r2SCAN run on Ga3PSb2 (100) (space group Imm2), 6.2-Å-thick slab finished: ionization potential (IP) = 5.06 eV
LDA run on Ti2AgZn (space group P4/mmm) finished: magnetic moment = 0.00 μ_B/atom
revPBE run on hexagonal niobium disilicide (0001), 17.5-Å-thick slab (remark: doubtful: it includes the strain energy of another functional's geometry) finished: surface energy = 2.12 J m⁻²
HSE06@PBE run on HfSn2S5Se (space group Cm), sheet, 2 layers finished: ionization potential (IP) = 6.69 eV
LDA run on Mg2GeSiO6 (space group R3), neutral Si on the Ge site, 40-atom supercell, referenced to the pure elements (remark: doubtful: it includes the strain energy of another functional's geometry) finished: defect formation enthalpy ΔHf = -2.80 eV
LDA run on ordered Ga0.5Al0.5As (010) (space group Cm), 8.0-Å-thick slab finished: theoretical lowest direct bandgap = 1.675 eV
PBE run on WSiC2 (space group P3m1), B substituting for Si (site 1 of 3), with 11.1% boron finished: N(E) within ~0.4 eV of EF = 0.334 states/eV per atom
r²SCAN+D3(BJ)-ATM run on ordered Sn0.25Ge0.75 (10-10) (space group P-3m1), 7.2 Å layer with hydrogen surface passivation (remark: doubtful: it includes the strain energy of another functional's geometry) finished: γ (relative to bulk and molecular H2) = 0.368 J m⁻²